First-principles data

formula; space group; theory; remark; result; measured
Mg4Fe7Ge6; Im-3m; DFT (PBE); -; "largest atomic moment 1.95 μB; magnetisation 0.44 T; size of the spin polarisation at Fermi level 36 %"; -
α-NaFeO2; R-3m, #166; r2SCAN+U; -; "density 4.33 g/cm³; energy above competing phases -53 meV/atom"; NaFeO2 (phase not stated): density = 4.05 g/cm³
orthorhombic LiMnO2; Imma, #74; a test of r2SCAN+U's magnetic order (no splitting calculated); -; mean altermagnetic splitting in HSE06 0.000 eV; -
orthorhombic CsAlGeSi4; Ama2, #40; r2SCAN meta-GGA; -; "shear modulus 37 GPa; Young's modulus 94 GPa"; -
monoclinic ordered Sr0.5Ca0.5Br2; P2/c, #13; optB88-vdW; -; net moment 0.00 μB per atom; -
tetragonal MgZn2P2; P42/nmc, #137; HSEsol; -; energy of formation -0.43 eV per atom; -
tetragonal Th(AsO4)Cl; P4/nmm, #129; r2SCAN meta-GGA; -; "density 4.63 g/cm³; energy above competing phases 74 meV/atom; cohesive energy 5.53 eV/atom"; -
orthorhombic TiCoH5; Imm2, #44; r2SCAN meta-GGA; -; volume 7.1 Å³ per atom; -
monoclinic PdSe2Cl6; C2/c, #15; r2SCAN+rVV10; -; net moment 0.00 μB per atom; -
monoclinic K3Fe4S8; C2, #5; r2SCAN meta-GGA; -; "density 2.52 g/cm³; energy above competing phases 61 meV/atom; cohesive energy 3.87 eV/atom; states at Fermi level 0.29 per eV per atom"; -
wurtzite MgTe; -; HSEsol; -; net moment 0.00 μB per atom; -
monoclinic RbSb; P21/c, #14; r2SCAN+rVV10; -; calculated least direct gap 0.93 eV; RbSb (P212121): band gap = 0.88 eV
rhombohedral NiSi(BO3)2; R-3, #148; r2SCAN+U; -; energy of formation -2.47 eV per atom; -
monoclinic BaMo2(PO4)3; Cc, #9; r2SCAN+U; -; energy of formation -2.56 eV per atom; -
tetragonal Li8GdCu; P4/mmm, #123; r2SCAN meta-GGA; -; "largest atomic moment 7.29 μB; magnetisation 0.00 T; size of the spin polarisation at Fermi level 0.0 %; lead of parallel spins over the best other order -32 meV per magnetic atom"; -
2H-AgFeO2; P63/mmc, #194; r2SCAN+U; -; net moment 0.00 μB per atom; -
Cs2KCd3P3; P-62m; r2SCANh; -; "calculated least direct gap 1.10 eV; density 4.32 g/cm³"; -
KNaV2O6; C2/c; DFT (PBE); -; "density 2.73 g/cm³; energy above competing phases -13 meV/atom; cohesive energy 5.51 eV/atom"; -
hexagonal Lu3NiCu2Al3; P-62m, #189; r2SCAN meta-GGA; -; "shear modulus 49 GPa; Young's modulus 125 GPa"; -
cubic K3SeF; Pm-3m, #221; r2SCAN meta-GGA; -; net moment 0.00 μB per atom; -
Rb3CoO3Br; P63/m; r2SCAN+U; the magnetic order is undecided; net moment 0.12 μB per atom; -
cubic PaON; F-43m, #216; r2SCAN meta-GGA; -; "density 11.01 g/cm³; cohesive energy 7.68 eV/atom"; -
tetragonal Li5Cu9Al2Si4; P-4m2, #115; r2SCAN meta-GGA; -; volume 12.0 Å³ per atom; -
cubic Ac2FeAlO6; Fm-3m, #225; r2SCAN+U; -; volume 12.1 Å³ per atom; -